DFT results

PBE predicts that a (10-10) slab of hcp Sc (17.2 Å thick) has a specific surface energy of 1.20 J/m^2.
PBEsol gives sidorenkite (Na3MnCPO7) a heat of formation of -1.93 eV atom⁻¹.
r2SCAN+D3(BJ) predicts that a nanosheet of ordered ZrNCl0.75Br0.25 (remark: doubtful) has a VBM depth below vacuum of 6.81 eV.
LDA gives a (0001) slab of Fe3Co2 (R-3m) (12.3 Å thick) a specific surface energy of 3.57 J/m^2.